- Hf2MoB2 (P4/mbm): PBEsol E_f -0.66 eV per atom
- barium thioaluminate (BaAl2S4) (Cccm): r2SCAN E_f -1.74 eV per atom
- Mo6HoSe6S2 (R-3): r²SCAN+rVV10 E_f -0.92 eV per atom
- BaIr2 (P6/mmm): r²SCAN+rVV10 E_f -0.10 eV per atom
- PbClF (P31m): r²SCAN+rVV10 E_f -2.02 eV per atom; vs experiment: PbClF (P4/nmm): formation enthalpy = -534.7 kJ/mol (298 K)
- Y3Si2C2 (Cmmm): r2SCAN E_f -0.62 eV per atom
- Th2YO (P-3m1), no spin: r2SCAN E_f -1.47 eV per atom
- CdNaAs (Pnma): HSE06 E_f -0.45 eV per atom
- ZrP2 (Pnma): r2SCAN E_f -1.08 eV per atom
- TlPdBa2 (P-3m1): r2SCAN E_f -0.46 eV per atom
- TaTeS (P3m1): r²SCAN+rVV10 E_f -0.75 eV per atom
- strontium zinc oxide (SrZnO2) (Pnma): r²SCAN+rVV10 E_f -2.38 eV per atom